Calculated properties

compound; space group; theory; result; experimental value
brannerite-type MgV2O6; -; derived from HSE06, and from the study of self-trapping (r2SCAN, with the carrier's self-interaction removed), with any spin-orbit correction; computed bandgap with any SOC correction, minus the depth of the electron polaron level 3.01 eV; -
VS2; R3m; r2SCAN+rVV10; "exfoliation energy 22.1 meV/Å²; exfoliation energy excluding the vdW contribution 3.96 meV/Å²"; -
rhombohedral Ge2Te3; R-3m; r2SCAN+rVV10; ΔE_f -0.01 eV/atom; -
cubic Sr(NO3)2; Pa-3; r2SCAN; r2SCAN-calculated ε_inf 2.47; electronic permittivity = 2.46
tetragonal Ti2Si (001) surface; I4/mcm; PBEsol; E_surf 2.49 J/m2; -
orthorhombic La3VO6; Cmc2_1; r2SCAN; ΔE_f -3.42 eV/atom; -
tetragonal CsMnAs (001) surface; P4/nmm; r2SCAN+rVV10; E_surf 0.15 J/m2; -
hexagonal ScAuGe (10-11) surface; P6_3mc; PBEsol; E_surf 1.45 J/m2; -
CaBi6O4(PO4)4; P-1; r2SCAN+rVV10; "shear modulus μ 43 GPa; elastic modulus 110 GPa"; -
rock salt BaTe; Fm-3m; HSE06; "computed direct gap E_g^dir 2.76 eV; computed band gap including spin-orbit coupling 2.05 eV"; -
UOs2Si2; I4/mmm; PBEsol; "largest atomic magnetic moment 1.40 μB; net magnetization 0.00 T; Fermi-level spin polarization magnitude 0.00 %; energy by which FM order is favored over the best competing order -25 meV per magnetic atom"; -
monoclinic LiTl7Ti8W8O40F8; Cm; r2SCANh; "computed band gap including spin-orbit coupling 4.14 eV; mass per unit volume 6.27 g/cc; E_hull (compound itself excluded from the hull) 37 meV/atom"; -
monoclinic Sc3SeS2; C2/m; r2SCAN+rVV10; net spin moment 0.00 μ_B/atom; -
Rb2SnSi3O9; P63/m; r2SCAN+rVV10; bulk modulus B_0 85 GPa; -
cubic Nb3Sb (100) surface; Pm-3n; r2SCAN; E_surf 2.16 J/m2; -
Sb4As3; R-3m; r2SCAN+rVV10; net spin moment 0.00 μ_B/atom; -